DFT results

amorphous HfO2 surface with an OH density of 6.7 nm⁻², Hf(NO3)4 adsorbed on a full inhibitor layer of aniline (bound by aniline + OH* → C6H6N* + H2O; 4.2 per nm²), less one molecule per cell,, A = 1.19 nm² per cell by transition-state theory on rev-vdW-DF2//r²SCAN+rVV10 (remark: not checked against measurements; one patch of a glass that a learned potential made; with estimated vibrations) => Arrhenius desorption activation energy of the intact molecule at 250 °C 0.51 eV, base-10 logarithm of the rate constant for desorption of the intact molecule in s⁻¹ at 150 °C 11.6, base-10 logarithm of the rate constant for desorption of the intact molecule in s⁻¹ at 250 °C 12.8
pristine W(110), MoCl5 adsorbed on a full inhibitor layer of imidazole (bound by imidazole → C3H3N2* + ½ H2; 6.1 per nm²), less one molecule per cell,, A = 1.48 nm² per cell by transition-state theory on r²SCAN+rVV10 (remark: not checked against measurements; each molecule is taken to wait as the bound ion; the adsorbed precursor is ionized, so this holds only at about one per cell; the inhibitors move aside, over an unknown barrier; with estimated vibrations) => Arrhenius desorption activation energy of the intact molecule at 400 °C 3.98 eV, log10 A (s⁻¹), molecular desorption, 400 °C 16.8, base-10 logarithm of the rate constant for desorption of the intact molecule in s⁻¹ at 250 °C -21.5, base-10 logarithm of the rate constant for desorption of the intact molecule in s⁻¹ at 400 °C -12.9, base-10 logarithm of the rate constant for desorption of the intact molecule in s⁻¹ at 550 °C -7.5
silicon (100) surface, 2×1 dimer reconstruction, with one chlorine atom on each dimer atom, (1-ethyl-1,4-cyclohexadiene)(ethylbenzene)ruthenium adsorbed, A = 1.18 nm² per cell by transition-state theory on optB88-vdW//r²SCAN+rVV10 (remark: not checked against measurements; an electron probably moves on adsorption; crowded by its periodic images) => Arrhenius desorption activation energy of the intact molecule at 250 °C 0.86 eV, base-10 logarithm of the rate constant for desorption of the intact molecule in s⁻¹ at 150 °C 7.8, base-10 logarithm of the rate constant for desorption of the intact molecule in s⁻¹ at 250 °C 9.8, base-10 logarithm of the rate constant for desorption of the intact molecule in s⁻¹ at 350 °C 11.1, base-10 logarithm of the rate constant for desorption of the intact molecule in s⁻¹ at 450 °C 12.0
bare Co(0001), dimethylbis(methylcyclopentadienyl)hafnium adsorbed, 1.47 nm² cell by transition-state theory on r²SCAN+rVV10 => Arrhenius desorption activation energy of the intact molecule at 250 °C 1.58 eV, log10 A (s⁻¹), molecular desorption, 250 °C 19.9, base-10 logarithm of the rate constant for desorption of the intact molecule in s⁻¹ at 150 °C 1.1, base-10 logarithm of the rate constant for desorption of the intact molecule in s⁻¹ at 250 °C 4.7, base-10 logarithm of the rate constant for desorption of the intact molecule in s⁻¹ at 350 °C 7.1, base-10 logarithm of the rate constant for desorption of the intact molecule in s⁻¹ at 450 °C 8.8
amorphous TiO2 surface with an OH density of 4.1 nm⁻², TiCl4 adsorbed on a full inhibitor layer of (dimethylamino)trimethylsilane (bound by SiMe3(NMe2) + H* → SiC3H9* + C2H7N; 3.4 per nm²), A = 1.46 nm² per cell by transition-state theory on r²SCAN+rVV10 (remark: not checked against measurements; one patch of a glass that a learned potential made; with estimated vibrations) => Arrhenius desorption activation energy of the intact molecule at 250 °C 1.09 eV, log10 A (s⁻¹), molecular desorption, 250 °C 18.3, base-10 logarithm of the rate constant for desorption of the intact molecule in s⁻¹ at 150 °C 5.3, base-10 logarithm of the rate constant for desorption of the intact molecule in s⁻¹ at 250 °C 7.8, base-10 logarithm of the rate constant for desorption of the intact molecule in s⁻¹ at 350 °C 9.5
hydroxylated hexagonal La2O3(0001) slab with a surface OH concentration of 10.0 nm⁻², tetrakis(dimethylamido)hafnium adsorbed on a full inhibitor layer of aniline (bound by aniline + OH* → C6H6N* + H2O; 3.3 per nm²), less one molecule per cell,, A = 1.20 nm² per cell by transition-state theory on rev-vdW-DF2//r²SCAN+rVV10 (remark: not checked against measurements; the slab has a lower form; the surface has many forms, and lower ones may exist; with estimated vibrations) => Arrhenius desorption activation energy of the intact molecule at 250 °C 0.67 eV, base-10 logarithm of the rate constant for desorption of the intact molecule in s⁻¹ at 150 °C 11.1, base-10 logarithm of the rate constant for desorption of the intact molecule in s⁻¹ at 250 °C 12.6
clean (100)-oriented TiN surface, bis(cyclopentadienyl)nickel adsorbed, A = 1.16 nm² per cell by transition-state theory on optB88-vdW//r²SCAN+rVV10 (remark: not checked against measurements; the adsorbed molecule has a nearly broken bond) => Arrhenius desorption activation energy of the intact molecule at 250 °C 2.08 eV, base-10 logarithm of the rate constant for desorption of the intact molecule in s⁻¹ at 150 °C -8.0, base-10 logarithm of the rate constant for desorption of the intact molecule in s⁻¹ at 250 °C -3.2, base-10 logarithm of the rate constant for desorption of the intact molecule in s⁻¹ at 350 °C 0.0, base-10 logarithm of the rate constant for desorption of the intact molecule in s⁻¹ at 450 °C 2.3
pristine Ru(0001), Si(NCO)4 adsorbed on a full inhibitor layer of (dimethylamino)trimethylsilane (bound by SiMe3(NMe2) → SiC5H14N* + ½ H2; 1.9 per nm²), less one molecule per cell,, A = 1.57 nm² per cell by transition-state theory on rev-vdW-DF2//r²SCAN+rVV10 (remark: not checked against measurements; with estimated vibrations) => Arrhenius desorption activation energy of the intact molecule at 250 °C 3.39 eV, base-10 logarithm of the rate constant for desorption of the intact molecule in s⁻¹ at 150 °C -17.5, base-10 logarithm of the rate constant for desorption of the intact molecule in s⁻¹ at 250 °C -9.7, base-10 logarithm of the rate constant for desorption of the intact molecule in s⁻¹ at 350 °C -4.5
amorphous SiO2 surface with an OH density of 4.1 nm⁻², bis(hexafluoroacetylacetonato)copper adsorbed on a full inhibitor layer of (dimethylamino)trimethylsilane (bound by SiMe3(NMe2) + H* → SiC3H9* + C2H7N; 2.8 per nm²), A = 1.45 nm² per cell by transition-state theory on rev-vdW-DF2//r²SCAN+rVV10 (remark: not checked against measurements; crowded by its periodic images; one patch of a glass that a learned potential made; the slab has a lower form; with estimated vibrations) => Arrhenius desorption activation energy of the intact molecule at 250 °C 0.58 eV, base-10 logarithm of the rate constant for desorption of the intact molecule in s⁻¹ at 150 °C 11.5, base-10 logarithm of the rate constant for desorption of the intact molecule in s⁻¹ at 250 °C 12.9
wurtzite CoO(0001) with 5.7 bridging OH per nm² (a model of cobalt's native oxide), carrying the product of Ru(EtCp)2 → C14H17Ru* + H* (by C-H scission, and then H2O leaves to the gas, taking the surface's OH with it), H2 adsorbed, A = 1.40 nm² per cell by transition-state theory on optB88-vdW//r²SCAN+rVV10 (remark: not checked against measurements; the precursor's own reaction is doubtful; this method nearly closes the oxide's gap) => Arrhenius desorption activation energy of the intact molecule at 250 °C 0.04 eV, base-10 logarithm of the rate constant for desorption of the intact molecule in s⁻¹ at 150 °C 12.2, base-10 logarithm of the rate constant for desorption of the intact molecule in s⁻¹ at 250 °C 12.3, base-10 logarithm of the rate constant for desorption of the intact molecule in s⁻¹ at 350 °C 12.4, base-10 logarithm of the rate constant for desorption of the intact molecule in s⁻¹ at 450 °C 12.4
pristine Ta(110), MoCl5 adsorbed on a full inhibitor layer of aniline (bound by aniline → C6H6N* + ½ H2; 2.4 per nm²), less one molecule per cell,, A = 1.23 nm² per cell by transition-state theory on optB88-vdW//r²SCAN+rVV10 (remark: not checked against measurements; with estimated vibrations) => Arrhenius desorption activation energy of the intact molecule at 400 °C 6.47 eV, base-10 logarithm of the rate constant for desorption of the intact molecule in s⁻¹ at 250 °C -43.4, base-10 logarithm of the rate constant for desorption of the intact molecule in s⁻¹ at 400 °C -29.5, base-10 logarithm of the rate constant for desorption of the intact molecule in s⁻¹ at 550 °C -20.7
Si0.5Ge0.5(100) surface with each dimer's Si bearing OH and its Ge bearing H, on alternate sides of the dimer row, MoO2Cl2 adsorbed, A = 1.22 nm² per cell by transition-state theory on r²SCAN+rVV10 (remark: not checked against measurements; a lower, reacted state exists; one random arrangement of the alloy) => Arrhenius desorption activation energy of the intact molecule at 250 °C 0.81 eV, log10 A (s⁻¹), molecular desorption, 250 °C 17.7, base-10 logarithm of the rate constant for desorption of the intact molecule in s⁻¹ at 150 °C 8.0, base-10 logarithm of the rate constant for desorption of the intact molecule in s⁻¹ at 250 °C 9.8, base-10 logarithm of the rate constant for desorption of the intact molecule in s⁻¹ at 350 °C 11.1, base-10 logarithm of the rate constant for desorption of the intact molecule in s⁻¹ at 450 °C 12.0
pristine Mo(110), Si(NCO)4 adsorbed on a full inhibitor layer of aniline (bound by aniline → C6H6N* + ½ H2; 2.6 per nm²), A = 1.54 nm² per cell by transition-state theory on optB88-vdW//r²SCAN+rVV10 (remark: not checked against measurements; with estimated vibrations) => Arrhenius desorption activation energy of the intact molecule at 250 °C 0.74 eV, base-10 logarithm of the rate constant for desorption of the intact molecule in s⁻¹ at 150 °C 8.9, base-10 logarithm of the rate constant for desorption of the intact molecule in s⁻¹ at 250 °C 10.6, base-10 logarithm of the rate constant for desorption of the intact molecule in s⁻¹ at 350 °C 11.7
amorphous WO3 with 4.1 OH/nm² (model of the native oxide on W), MoO2Cl2 adsorbed on a full inhibitor layer of butylphosphonic acid (bound by BuPO3H2 + OH* → PC4H10O3* + H2O; 1.4 per nm²), A = 1.46 nm² per cell by transition-state theory on HSE06-D3(BJ)//r²SCAN+rVV10 (remark: not checked against measurements; one patch of a glass that a learned potential made; with estimated vibrations) => Arrhenius desorption activation energy of the intact molecule at 400 °C 0.70 eV, base-10 logarithm of the rate constant for desorption of the intact molecule in s⁻¹ at 250 °C 11.2, base-10 logarithm of the rate constant for desorption of the intact molecule in s⁻¹ at 400 °C 12.8
hydroxylated rutile SnO2(110) with terminal and bridging OH at 4.7 and 4.7 per nm² respectively, MoO2Cl2 adsorbed, A = 1.29 nm² per cell by transition-state theory on r²SCAN+rVV10 (remark: not checked against measurements; sensitive to the slab's thickness) => Arrhenius desorption activation energy of the intact molecule at 250 °C 0.94 eV, log10 A (s⁻¹), molecular desorption, 250 °C 17.7, base-10 logarithm of the rate constant for desorption of the intact molecule in s⁻¹ at 150 °C 6.4, base-10 logarithm of the rate constant for desorption of the intact molecule in s⁻¹ at 250 °C 8.6, base-10 logarithm of the rate constant for desorption of the intact molecule in s⁻¹ at 350 °C 10.0, base-10 logarithm of the rate constant for desorption of the intact molecule in s⁻¹ at 450 °C 11.0
bare C54-TiSi2(001) slab, (benzene)(1,3-cyclohexadiene)ruthenium adsorbed, A = 1.57 nm² per cell by transition-state theory on rev-vdW-DF2//r²SCAN+rVV10 (remark: not checked against measurements; the adsorbed molecule has a nearly broken bond; the slab has a lower form) => Arrhenius desorption activation energy of the intact molecule at 250 °C 2.94 eV, base-10 logarithm of the rate constant for desorption of the intact molecule in s⁻¹ at 150 °C -16.0, base-10 logarithm of the rate constant for desorption of the intact molecule in s⁻¹ at 250 °C -9.3, base-10 logarithm of the rate constant for desorption of the intact molecule in s⁻¹ at 350 °C -4.8, base-10 logarithm of the rate constant for desorption of the intact molecule in s⁻¹ at 450 °C -1.5